With ωB97M(2) with measured sublimation enthalpies, we obtain for the reaction Ru(CO)4(g) → Ru(s) + 4 CO(g) (remark: the same calculation in ωB97M-V missed its lab check) a Δ_rH(298 K) of 0.87 eV.

Calculations on the reaction MoOCl4(g) + 2 H2(g) → Mo(s) + 1/2 O2(g) + 4 HCl(g) with ωB97M-V with measured sublimation enthalpies (remark: this method missed its lab check) yield a Δ_rH(298 K) of 1.20 eV.

With ωB97M(2) with measured sublimation enthalpies and rev-vdW-DF2's formation energy of the solid, we obtain for the reaction Ni(acac)2(g) + 2 SiH3N(CH3)2(g) → NiSi2(s) + 2 CH3C(O)CHCCH2(g) + 2 CH3NCH2(g) + 3 H2(g) + 2 H2O(g) (acac: acetylacetonate) (remark: the same calculation in ωB97M-V missed its lab check) a Δ_rH(298 K) of 5.09 eV.

Calculations on the reaction Pt(CH2CHCH2)2(g) + SiH2I2(g) → PtSi(s) + 2 CH3CHCH2(g) + I2(g) with CCSD(T) with measured sublimation enthalpies and rev-vdW-DF2's formation energy of the solid yield a Δ_rH(298 K) of -2.05 eV.

With ωB97M-V with measured sublimation enthalpies and rev-vdW-DF2's formation energy of the solid, we obtain for the reaction Ti(CH3)Cl3(g) + 5/2 [AlCl3]2(g) + 15/2 H2(g) → Al3Ti(s) + Al(CH3)Cl2(g) + AlCl(g) + 15 HCl(g) (remark: this method missed its lab check) a Δ_rH(298 K) of 18.20 eV.

With CCSD(T) with measured sublimation enthalpies and rev-vdW-DF2's formation energy of the solid, we obtain for the reaction 2 RuCl4(g) + 7/2 Si2H6(g) → Ru2Si3(s) + 4 SiCl2(g) + 21/2 H2(g) a Δ_rH(298 K) of -10.41 eV.

With ωB97M(2) with measured sublimation enthalpies and rev-vdW-DF2's formation energy of the solid, we obtain for the reaction 2 Co(CH2CHCH2)(CO)3(g) + 1/2 Si2Cl6(g) + 5/2 H2(g) → Co2Si(s) + 3/2 CH3CHCH2(g) + 3/4 C2H4(g) + 6 CO(g) + 3 HCl(g) (remark: the same calculation in ωB97M-V missed its lab check) a Δ_rH(298 K) of 7.72 eV.

With ωB97M(2) with measured sublimation enthalpies, we obtain for the reaction Ir(cod)Cp(g) + 13/2 N2H4(g) → Ir(s) + 13 HCN(g) + 15 H2(g) (cod: 1,5-cyclooctadiene) (remark: the same calculation in ωB97M-V missed its lab check) a Δ_rH(298 K) of 10.42 eV.